formula; space group; method; remark; result
InGaBi₂; Pmm2; PET-MAD-S 1.6 (machine-learned potential); without LO-TO splitting; top zone-centre optical mode 126 1/cm
Mn3Pb; P4mm; r2SCAN; -; "shear sound speed (polycrystalline) 2.089 km/s; elastic Debye temperature θD 263.5 K"